Crystal & Space group & System & Method & Formation energy per atom [eV atom⁻¹] & lab value \\
\hline
NiRuGa2 & Fm-3m & - & GGA-PBE & -0.3 & - \\
CrMnSi & P3m1, No. 156 & - & GGA-PBEsol & -0.3 & - \\
LiRuO2 & Fd-3m & no spin & r²SCAN & -1.4 & - \\
CdSbO$_2$Cl & P2$_1$/c, No. 14 & - & r²SCAN & -1.4 & - \\
TlCuSe & P4/nmm, No. 129 & - & r2SCAN+rVV10 & -0.3 & formation enthalpy = -80.5 kJ/mol (298 K, EMF) \\
Sr2InTaO6 & R3 & - & r²SCAN & -2.9 & - \\
Bi$_3$O$_4$Cl & P4/mmm, No. 123 & - & r2SCAN+rVV10 & -1.4 & - \\
AgBa$_2$GaO$_4$ & P4/mmm, No. 123 & - & r²SCAN & -2.1 & - \\
Cs4Au3F13 & C2/m & - & r²SCAN & -2.0 & - \\
PdTa$_2$Se$_5$ & C2/m, No. 12 & - & r²SCAN & -0.8 & - \\
Rb$_2$Y$_9$Se$_9$ & I4/mmm, No. 139 & - & r²SCAN & -1.8 & - \\
CaIn2Te4 & Cccm & - & r²SCAN & -0.8 & - \\
Na4SnO4 & P-421c & - & r²SCAN & -1.7 & - \\
YCu$_4$O$_8$Cl & I4/mmm, No. 139 & - & r²SCAN & -1.0 & - \\
LiMnMoF6 & P-31c & - & r²SCAN & -2.8 & - \\
Pd$_4$Pt$_3$Cu$_4$ & Immm, No. 71 & - & r²SCAN & -0.1 & - \\